[DD-PBE0] O-vacancy defect in low-density a-InGaZnO4 (5.24 g cm⁻³), structure 8, 168 atoms per cell (remark: a learned potential made the glass; not checked against measurements): percolation barrier for migration, referenced to the deepest site, charge +2 = 1.72 eV